α-Al2O3 (R-3c), vacancy of Al, net spin 2 μB at charge +1 and 3 μB at charge 0, in a metastable form at charge +1 / HSE06 hybrid DFT (remark: may be a broken-symmetry spin state; the spin is unsure; such values missed their lab check) / Franck–Condon relaxation energy in charge state +1 after a vertical transition from charge state 0: 1.08 eV / Huang–Rhys factor on the q = +1 potential energy surface, starting from the q = 0 structure: 16 / accepting-mode phonon energy ħΩ for charge state +1, along the +1/0 configuration coordinate: 57 meV / Franck–Condon relaxation energy in charge state 0 after a vertical transition from charge state +1: 1.07 eV / Huang–Rhys factor on the q = 0 potential energy surface, starting from the q = +1 structure: 15 / accepting-mode phonon energy ħΩ for charge state 0, along the +1/0 configuration coordinate: 61 meV
Si, F–vacancy complex (F_i–v_Si), total magnetic moment 1 μB for q = 0 and 2 μB for q = -1 / r2SCAN meta-GGA (remark: the spin is unsure; such values missed their lab check) / Franck–Condon relaxation energy in charge state 0 after a vertical transition from charge state -1: 0.11 eV / Huang–Rhys factor on the q = 0 potential energy surface, starting from the q = -1 structure: 8.9 / accepting-mode phonon energy ħΩ for charge state 0, along the 0/-1 configuration coordinate: 12 meV / Franck–Condon relaxation energy in charge state -1 after a vertical transition from charge state 0: 0.15 eV / Huang–Rhys factor on the q = -1 potential energy surface, starting from the q = 0 structure: 11 / accepting-mode phonon energy ħΩ for charge state -1, along the 0/-1 configuration coordinate: 13 meV